InAu3Ni in I4mm | PBEsol | formation energy 0.0 eV/atom
Pt4Te in P-421c | HSE06 (remark: doubtful: it includes the strain energy of another functional's geometry) | formation energy -0.1 eV/atom